Computed values

compound & space group & system & functional & total magnetic moment difference (cell with one vacancy minus perfect cell) [μB] \\
\hline
ZnZrN2 & Pna2_1 & neutral V_Zn defect & r²SCAN & 2 \\
ordered GeSe0.8S0.2 & C2/m & neutral V_S defect & r²SCAN & 0.00 \\
Ag2MgSiS4 & Pc & neutral V_S defect & r²SCAN & 0.00 \\
Cu2MgSiSe4 & Pmn21 & neutral Se vacancy & r2SCAN+rVV10 & 0.00 \\
CdIn2GeN4 & Pmn2_1 & neutral V_N defect & r²SCAN & 0.00 \\
Sr2Ir2O7 & Fd-3m & neutral V_O defect & r²SCAN & -2.02 \\
Pb3SnTe4 & Pm-3m & neutral V_Te defect & r2SCAN+rVV10 & 0.00 \\
Cs2ZnSnTe4 & I-42m & neutral V_Te defect & r2SCAN+rVV10 & 0.00 \\
YPt2Al & P63/mmc & neutral Y vacancy & r²SCAN & 0.00 \\
ordered Mg0.75Hg0.25S & P-43m & neutral V_Hg defect & r²SCAN & 2 \\
TlTaS3 & Pnma & neutral V_S defect & r²SCAN & 0.49 \\
Hg2SnSiAs4 & I-4 & neutral V_Sn defect & r2SCAN+rVV10 & 0.00 \\
Ga(NO2)(NO3)4 & C2 & neutral O vacancy & r2SCAN+rVV10 & 0.00 \\
Ca2MnWO6 & P21/c & neutral W vacancy & r2SCAN+U & 0.00 \\
AlTiN2 & P4/mmm & neutral Al vacancy & r²SCAN & 0.00 \\
Mg3IrO6 & R-3 & neutral V_O defect & r²SCAN & 0.00 \\
La3BiS6 & R-3 & neutral V_Bi defect & r²SCAN & 1 \\
Y6GaS5 & C2/m & neutral V_Ga defect & r2SCAN+rVV10 & 0.00 \\
La5AgSe8 & I-4 & neutral V_La defect & r2SCAN+rVV10 & 1 \\
K2Zr(BO3)2 & R-3m & neutral V_O defect & r²SCAN & 0.00 \\
Y7Cu3Te12 & P1 & neutral V_Te defect & r2SCAN+rVV10 & 0.00 \\
FER-type zeolite silica & Immm & neutral V_O defect & r²SCAN & 0.00 \\
NaCuMnSe2 & P3m1 & neutral V_Se defect & r2SCAN+rVV10 & 0.00 \\
niobium dioxyfluoride & Cc & neutral V_O defect & r²SCAN & 0.00 \\
Fe2CoPt5 & Pbam & neutral Fe vacancy & r²SCAN & -4.21 \\
LaRhGe & P2_1/c & neutral V_La defect & r²SCAN & 0.00 \\
CaPdAl & Pbcm & neutral V_Ca defect & r²SCAN & 0.00 \\
pyrite-type magnesium ditelluride & - & neutral V_Mg defect & r2SCAN+rVV10 & 0.00 \\
In3AsS3 & Cm & neutral V_S defect & r²SCAN & 0.00 \\
CuAu6In2 & P4_2/mnm & neutral V_In defect & r²SCAN & 0.00 \\
Mg3RhSn & Cmcm & neutral V_Mg defect & r²SCAN & 0.00 \\
AcGaN & R-3m & neutral V_N defect & r²SCAN & 0.00 \\